Simulation summary

Q: What does r2SCAN+rVV10 give for an inhibitor layer of acetic acid (bound by AcOH → C2H3O2* + ½ H2) on clean Cu(111) surface (1.48 nm² supercell) (remark: this method missed its lab check on layers' densities and losses)?
A: The incremental reaction energy per molecule from 4.7 to 5.4 molecules per nm² is -0.87 eV, the incremental reaction energy per molecule from 5.4 to 6.1 molecules per nm² is -1.02 eV, the incremental reaction energy per molecule from 6.1 to 6.7 molecules per nm² is -0.71 eV and the incremental reaction energy per molecule from 6.7 to 7.4 molecules per nm² is 0.28 eV.

Task: estimate the r2SCAN+rVV10 on rev-vdW-DF2 geometries result for an ordered monolayer of the thiol C11H24S (R-SH → RS* + ½ H2, R = undecyl) on bare Au(111) surface (remark: not checked against measurements; without the metal adatoms that real thiolates bind; without the herringbone reconstruction; a small difference, which magnifies errors).
Answer: ΔE_rxn per additional molecule for a coverage change from 3.92 to 4.58 nm⁻² (exothermic if negative) -1.5 eV and ΔE_rxn per additional molecule for a coverage change from 4.58 to 5.49 nm⁻² (exothermic if negative) -0.7 eV

Task: estimate the r2SCAN+rVV10 result for an inhibitor layer of trichloro(propyl)silane (bound by Si(nPr)Cl3 → SiC3H7Cl* + 2 Cl*) on bare Ru(0001) (1.57 nm² cell) (remark: this method missed its lab check on layers' densities and losses; the first product reacted further).
Answer: incremental reaction energy per molecule from 0 to 0.6 molecules per nm² -4.30 eV, incremental reaction energy per molecule from 0.6 to 1.3 molecules per nm² -4.19 eV and incremental reaction energy per molecule from 1.3 to 1.9 molecules per nm² -3.09 eV

Q: What does rev-vdW-DF2//r2SCAN+rVV10 give for an inhibitor layer of butylphosphonic acid (bound by BuPO3H2 → PC4H10O3* + H*) on clean C54-TiSi2(001) surface (1.57 nm² supercell) (remark: r2SCAN+rVV10 missed its lab check on layers' densities and losses; sensitive to the site; the slab has a lower form)?
A: The incremental reaction energy per molecule from 3.8 to 4.5 molecules per nm² is -1.05 eV.

Q: What does optB88-vdW//r2SCAN+rVV10 give for an inhibitor layer of CF3COOH (bound by CF3COOH → C2OF3* + O* + ½ H2) on bare Mo(110) (1.54 nm² cell) (remark: r2SCAN+rVV10 missed its lab check on layers' densities and losses; the first product reacted further)?
A: The incremental reaction energy per molecule from 3.9 to 4.6 molecules per nm² is -1.22 eV.

Task: estimate the optB88-vdW on rev-vdW-DF2 geometries result for an ordered monolayer of the carboxylic acid C19H38O2 (R-COOH → RCOO* + ½ H2, R = octadecyl) on bare Ta(110) surface (remark: not checked against measurements; a small difference, which magnifies errors; at one density or more, a carboxylate has bent over, and binds through its carbon too).
Answer: ΔE_rxn per additional molecule for a coverage change from 3.72 to 4.35 nm⁻² (exothermic if negative) -8.0 eV and ΔE_rxn per additional molecule for a coverage change from 4.35 to 5.21 nm⁻² (exothermic if negative) -3.2 eV

Task: estimate the r2SCAN+rVV10 result for an inhibitor layer of butanal (bound by butanal + H* → C4H9O*) on hydroxylated m-ZrO2(-111) with 4.5 bridging OH/nm² (1.33 nm² supercell) (remark: this method missed its lab check on layers' densities and losses).
Answer: incremental reaction energy per molecule from 0 to 0.8 molecules per nm² -1.51 eV, incremental reaction energy per molecule from 0.8 to 1.5 molecules per nm² -1.50 eV, incremental reaction energy per molecule from 1.5 to 2.3 molecules per nm² -1.51 eV, incremental reaction energy per molecule from 2.3 to 3 molecules per nm² -1.36 eV and incremental reaction energy per molecule from 3 to 3.8 molecules per nm² -0.66 eV

Task: estimate the BEEF-vdW on rev-vdW-DF2 geometries result for an ordered monolayer of the carboxylic acid C19H38O2 (R-COOH → RCOO* + ½ H2, R = octadecyl) on bare W(110) surface (remark: not checked against measurements; a small difference, which magnifies errors; at one density or more, a carboxylate has bent over, and binds through its carbon too).
Answer: ΔE_rxn per additional molecule for a coverage change from 3.54 to 4.04 nm⁻² (exothermic if negative) -2.3 eV

Q: What does optB88-vdW//r2SCAN+rVV10 give for an inhibitor layer of imidazole (bound by imidazole → imidazole*) on amorphous SiO2 with 4.1 OH per nm² (1.45 nm² cell) (remark: r2SCAN+rVV10 missed its lab check on layers' densities and losses; one patch of a glass that a learned potential made; the slab has a lower form; this layer may not form)?
A: The incremental reaction energy per molecule from 0 to 0.7 molecules per nm² is -1.43 eV, the incremental reaction energy per molecule from 0.7 to 1.4 molecules per nm² is -1.02 eV, the incremental reaction energy per molecule from 1.4 to 2.1 molecules per nm² is -1.07 eV, the incremental reaction energy per molecule from 2.1 to 2.8 molecules per nm² is -1.13 eV, the incremental reaction energy per molecule from 2.8 to 3.4 molecules per nm² is -1.00 eV and the incremental reaction energy per molecule from 3.4 to 4.1 molecules per nm² is -1.02 eV.

Task: estimate the BEEF-vdW on rev-vdW-DF2 geometries result for an ordered monolayer of the thiol C4H10S (R-SH → RS* + H*, R = butyl, H* on a surface anion) on bare (111) surface of Cu2O (remark: not checked against measurements; a non-stoichiometric surface may be more stable; a small difference, which magnifies errors; at one density or more, the molecules pull a cation off the surface, and may etch it; at one density or more, includes a rearrangement of the surface).
Answer: ΔE_rxn per additional molecule for a coverage change from 3.23 to 4.84 nm⁻² (exothermic if negative) -1.5 eV

Task: estimate the ωB97M-V//r2SCAN+rVV10 result for an inhibitor layer of methoxytrimethylsilane (bound by SiMe3(OMe) + H* → SiC3H9* + CH4O) on non-crystalline HfO2 with 6.7 surface OH groups per square nanometer (1.19 nm² supercell) (remark: r2SCAN+rVV10 missed its lab check on layers' densities and losses; one patch of a glass that a learned potential made).
Answer: incremental reaction energy per molecule from 0 to 0.8 molecules per nm² -0.49 eV, incremental reaction energy per molecule from 0.8 to 1.7 molecules per nm² -0.57 eV, incremental reaction energy per molecule from 1.7 to 2.5 molecules per nm² -0.21 eV and incremental reaction energy per molecule from 2.5 to 3.3 molecules per nm² -0.06 eV

Q: What does rev-vdW-DF2//r2SCAN+rVV10 give for an inhibitor layer of aniline (bound by aniline → C6H6N* + H*, opening a bond of the surface) on H/Si(100)-(2×1) at one H per dimer atom (1.18 nm² supercell) (remark: r2SCAN+rVV10 missed its lab check on layers' densities and losses; this layer may not form)?
A: The incremental reaction energy per molecule from 0 to 0.8 molecules per nm² is -0.56 eV, the incremental reaction energy per molecule from 0.8 to 1.7 molecules per nm² is -0.86 eV, the incremental reaction energy per molecule from 1.7 to 2.5 molecules per nm² is -0.35 eV and the incremental reaction energy per molecule from 2.5 to 3.4 molecules per nm² is -0.43 eV.

Q: What does r2SCAN+rVV10 give for an inhibitor layer of bis(dimethylamino)dimethylsilane (bound by SiMe2(NMe2)2 → SiC4H12N* + C2H6N*) on bare TiN(100) slab (1.78 nm² supercell) (remark: this method missed its lab check on layers' densities and losses)?
A: The incremental reaction energy per molecule from 0 to 0.6 molecules per nm² is -1.53 eV, the incremental reaction energy per molecule from 0.6 to 1.1 molecules per nm² is -1.59 eV and the incremental reaction energy per molecule from 1.1 to 1.7 molecules per nm² is 0.96 eV.

Q: What does rev-vdW-DF2 give for an ordered monolayer of the sulfonic acid C4H10O3S (R-SO3H → RSO3* + H*, R = butyl, H* on a surface anion) on bare α-Al2O3(0001) (remark: not checked against measurements; a small difference, which magnifies errors)?
A: The ΔE_rxn per additional molecule for a coverage change from 2.56 to 3.41 nm⁻² (exothermic if negative) is -3.1 eV and the ΔE_rxn per additional molecule for a coverage change from 3.41 to 5.11 nm⁻² (exothermic if negative) is -1.6 eV.

Task: estimate the r2SCAN+rVV10 result for an inhibitor layer of hexanethiol (bound by HexSH → C6H13S* + H*, opening a bond of the surface) on NH2/NH-terminated amorphous Si3N4 (4.3 NH2/nm², 4.3 NH/nm²) (1.16 nm² supercell) (remark: this method missed its lab check on layers' densities and losses; one patch of a glass that a learned potential made; sensitive to the site; the slab has a lower form; this layer may not form).
Answer: incremental reaction energy per molecule from 0 to 0.9 molecules per nm² -1.61 eV, incremental reaction energy per molecule from 0.9 to 1.7 molecules per nm² -1.16 eV, incremental reaction energy per molecule from 1.7 to 2.6 molecules per nm² -0.67 eV and incremental reaction energy per molecule from 2.6 to 3.4 molecules per nm² -0.02 eV

Q: What does RPBE//r2SCAN+rVV10 give for an inhibitor layer of butylphosphonic acid (bound by BuPO3H2 → PC4H10O3* + ½ H2) on clean Pt(111) surface (1.67 nm² supercell) (remark: r2SCAN+rVV10 missed its lab check on layers' densities and losses; the full layer is bonded otherwise than a lone molecule)?
A: The incremental reaction energy per molecule from 4.2 to 4.8 molecules per nm² is 1.75 eV and the incremental reaction energy per molecule from 4.8 to 5.4 molecules per nm² is 4.58 eV.

Q: What does rev-vdW-DF2 give for an ordered monolayer of the thiol C8H18S (R-SH → RS* + H*, R = octyl, H* on a surface anion) on bare rutile SnO2(110) (remark: not checked against measurements; sensitive to the slab's thickness; a small difference, which magnifies errors)?
A: The ΔE_rxn per additional molecule for a coverage change from 2.33 to 3.11 nm⁻² (exothermic if negative) is -2.0 eV.

Q: What does BEEF-vdW on rev-vdW-DF2 geometries give for an ordered monolayer of the carboxylic acid C9H18O2 (R-COOH → RCOO* + H*, R = octyl, H* on a surface anion) on bare anatase TiO2(101) slab (remark: not checked against measurements; a small difference, which magnifies errors; at one density or more, protons moved, so the layer isn't quite the equation's product)?
A: The ΔE_rxn per additional molecule for a coverage change from 2.58 to 3.45 nm⁻² (exothermic if negative) is -1.6 eV and the ΔE_rxn per additional molecule for a coverage change from 3.45 to 5.17 nm⁻² (exothermic if negative) is -1.2 eV.